cristobalite-type BAsO4 (100), O termination above O | DFT-r2SCAN | outward displacement of the outermost O atoms relative to the slab centre: 0.08 Å
Pd5B2 (110) in #15, half a plane of Pd termination above PdB | DFT-r2SCAN | outward displacement of the outermost Pd atoms relative to the slab centre: -0.14 Å
PtSe2 in R-3m, (0001) surface, ending in Se over Pt | r²SCAN+rVV10 | outward displacement of the outermost Se atoms relative to the slab centre: 0.02 Å
KMo2O2Cl7 (010) in #15, Cl (out of KCl3) termination above O2Cl2, 2 Mo, 2 Cl, KCl2 (out of KCl3) and KCl3 | r²SCAN+U+rVV10 | outward displacement of the outermost Cl atoms relative to the slab centre: 0.01 Å
Ca6GaN5 (10-11) in #193, CaN termination above Ca | DFT-r2SCAN | outward displacement of the outermost N atoms relative to the slab centre: -0.36 Å | outward displacement of the outermost Ca atoms relative to the slab centre: 0.02 Å
melilite-type Ba2MgGe2O7 (001), 2 Ba termination above 2 O | DFT-r2SCAN | outward displacement of the outermost Ba atoms relative to the slab centre: -0.38 Å
TbMoO4F (010) in #14, O termination above O | DFT-r2SCAN | outward displacement of the outermost O atoms relative to the slab centre: -0.09 Å
Cs3SbO3 (100) in #198, O termination above Cs, SbO and O | r²SCAN+rVV10 | outward displacement of the outermost O atoms relative to the slab centre: -0.30 Å
CuCd2GaTe4 in I-42m, (101) surface, ending in half a plane of Cu over Te | r²SCAN+rVV10 | outward displacement of the outermost Cu atoms relative to the slab centre: -1.18 Å
CdZnSe2 (001) in #115, half a plane of Cd termination above Se | r²SCAN+rVV10 | outward displacement of the outermost Cd atoms relative to the slab centre: -1.28 Å
HfTe3 in P21/m, (100) surface, ending in Te over Hf | r²SCAN+rVV10 | outward displacement of the outermost Te atoms relative to the slab centre: -0.02 Å
ScAlTeO6 (10-12) in #163, 2 O termination above 2 O and AlTe | DFT-r2SCAN | outward displacement of the outermost O atoms relative to the slab centre: -0.01 Å
rock-salt CdO (100), CdO termination above CdO | DFT-r2SCAN | outward displacement of the outermost Cd atoms relative to the slab centre: -0.02 Å | outward displacement of the outermost O atoms relative to the slab centre: 0.00 Å
Hf2PtAl3 (01-12) in #166, half a plane of Al termination above Hf | DFT-r2SCAN | outward displacement of the outermost Al atoms relative to the slab centre: -0.04 Å
CdZn7Se8 (100) in #216, half a plane of Zn termination above 4 Se | DFT-r2SCAN | outward displacement of the outermost Zn atoms relative to the slab centre: -1.21 Å
C12H24Br2FeN24O6 (1-10) in #2, H (out of 3 H) termination above BrO, 2 H (out of 3 H) and H | r²SCAN+rVV10 | outward displacement of the outermost H atoms relative to the slab centre: -0.26 Å